1. Mo(111) with one Mo atom 2.5 Å below the surface replaced by Sb: r2SCAN+rVV10 on rescaled rev-vdW-DF2 geometries (remark: the same calculation in rev-vdW-DF2 missed its lab check on pure metals) reaction energy of Sb-for-Mo substitution by SbH3 gas, with 3/2 H2(g) and solid Mo as by-products -0.04 eV, seg. energy (ref. like site at depth 5.2 Å, negative favors this site) 0.28 eV
2. Ge in place of one Ti atom 1.1 Å below the Si/Ti-terminated Ti5Si3(0001) surface: RPBE on rescaled rev-vdW-DF2 geometries (remark: the same calculation in rev-vdW-DF2 missed its lab check on pure metals) substitution energy of Ge for Ti relative to bulk Ge and bulk Ti 1.97 eV, seg. energy (ref. like site at depth 3.8 Å, negative favors this site) -0.07 eV
3. H in place of one Ru atom 2.1 Å below the Ru(0001) surface, H sits at the side of the vacancy, whose formation is included: r2SCAN+rVV10 on rescaled rev-vdW-DF2 geometries (remark: the same calculation in rev-vdW-DF2 missed its lab check on pure metals) energy to substitute H for Ru, with H from ½ H2(g) and Ru returned to Ru(s) 2.28 eV, seg. energy (ref. like site at depth 4.2 Å, negative favors this site) -0.31 eV
4. Ag-substituted TiSi(210) (one Si replaced in the terminating Si/Ti plane), b shortest, a longest axis (b < c < a): BEEF-vdW on rescaled rev-vdW-DF2 geometries (remark: the same calculation in rev-vdW-DF2 missed its lab check on pure metals) substitution energy of Ag for Si relative to bulk Ag and bulk Si 2.04 eV, seg. energy (ref. like site at depth 5.0 Å, negative favors this site) -0.69 eV
5. RuAl(110) slab with one Sb atom substituted at the Ru site 4.2 Å below its Al/Ru-terminated surface: r2SCAN+rVV10 on rescaled rev-vdW-DF2 geometries (remark: the same calculation in rev-vdW-DF2 missed its lab check on pure metals; the slab may have a lower magnetic state) reaction energy of Sb-for-Ru substitution by SbH3 gas, with 3/2 H2(g) and solid Ru as by-products 0.28 eV
6. Si/Ti-terminated (131) surface of C54-type TiSi2 containing one Mo-on-Ti point defect 4.6 Å deep, axis convention a < b < c: RPBE on rescaled rev-vdW-DF2 geometries (remark: the same calculation in rev-vdW-DF2 missed its lab check on pure metals) substitution energy of Mo for Ti relative to bulk Mo and bulk Ti 0.13 eV
7. Ir in place of one Si atom 0.6 Å below the Si-terminated hexagonal MoSi2(10-11) surface: RPBE on rescaled rev-vdW-DF2 geometries (remark: the same calculation in rev-vdW-DF2 missed its lab check on pure metals) substitution energy of Ir for Si relative to bulk Ir and bulk Si 0.89 eV, seg. energy (ref. like site at depth 4.5 Å, negative favors this site) -0.83 eV
8. single H-for-Ni substitution 1.4 Å under the terminating Al plane of NiAl(100), H at the side of the vacancy, vacancy formation included: BEEF-vdW on rescaled rev-vdW-DF2 geometries (remark: the same calculation in rev-vdW-DF2 missed its lab check on pure metals; the clean slab may be magnetic; metastable, as the impurity lies lower away from the site) E_sub(H_Ni), references ½ H2 gas and FM solid Ni 1.58 eV